Calculated properties

At the DFT-HSE06 level, a neutral vacancy on the nickel sublattice (next to 4 Ni and 8 Pt) in monoclinic PtNi (C2/m) (Ni-rich limit, 32-atom supercell) (remark: doubtful: it includes the strain energy of another functional's geometry) shows a formation enthalpy of 1.07 eV.
At the DFT-PBEsol level, neutral interstitial rubidium in monoclinic OsRb₂F₂Cl₄ (C2/m) (36-atom cell, μi = μi(pure element)) shows a formation enthalpy of -0.98 eV.
According to DFT-HSE06, a neutral tungsten antisite on the titanium site in tetragonal W₅Ta₂Ti (I4/mmm) (32-atom cell, μi = μi(pure element)) (remark: doubtful: it includes the strain energy of another functional's geometry) has a formation enthalpy of -0.62 eV.
At the DFT-HSE06 level, a neutral vacancy on the tellurium sublattice in rhombohedral NbCu₃Se₃Te (R3m) (32-atom cell, μi = μi(pure element)) (remark: doubtful: it includes the strain energy of another functional's geometry) shows a formation enthalpy of 3.30 eV.
At the optPBE-vdW level, a neutral sulfur antisite on the selenium site in tetragonal Zn₄SSeTe₂ (I4̄) (32-atom cell, μi = μi(pure element)) (remark: doubtful: it includes the strain energy of another functional's geometry) shows a formation enthalpy of -0.44 eV.
At the r2SCAN+SOC level, a neutral vacancy on the indium sublattice (site 4 of 5) in monoclinic Al₃In₅PSb₇ (Pm) (32-atom cell, μi = μi(pure element)) (remark: doubtful: it includes the strain energy of another functional's geometry) shows a formation enthalpy of 2.86 eV.
At the PET-OMat-S (machine-learned potential) level, a neutral vacancy on the phosphorus sublattice (next to 2 Al and 2 In) in monoclinic Al₃In₂P₂As₃ (Cm) (30-atom cell, μi = μi(pure element)) shows a formation enthalpy of 2.81 eV.
At the DFT-HSE06 level, a neutral vacancy on the sulfur sublattice in trigonal Cu₃CsS₂ (P3̄m1) (36-atom cell, μi = μi(pure element)) (remark: doubtful: it includes the strain energy of another functional's geometry) shows a formation enthalpy of 3.19 eV.
According to AM05, a neutral Y interstitial in YB (R-3m) (28-atom cell, B-rich) (remark: doubtful: it includes the strain energy of another functional's geometry) has a formation enthalpy of 5.04 eV.
At the MACE-MPA-0+D3(BJ) (machine-learned potential) level, a neutral vacancy on the indium sublattice (site 7 of 7) in trigonal GaIn₇Se₈ (P3m1) (48-atom cell, μi = μi(pure element)) shows a formation enthalpy of 1.97 eV.
According to TM, a neutral vacancy on the nitrogen sublattice (site 4 of 5) in monoclinic W₅Ta₃C₃N₅ (Pm) (32-atom cell, μi = μi(pure element)) (remark: doubtful: it includes the strain energy of another functional's geometry) has a formation enthalpy of 0.68 eV.
At the DFT-r2SCAN level, a neutral vacancy on the rhodium sublattice (12-fold site) in hexagonal Rh₆BaGe₄ (P6̄m2) (33-atom cell, μi = μi(pure element)) shows a formation enthalpy of 0.92 eV.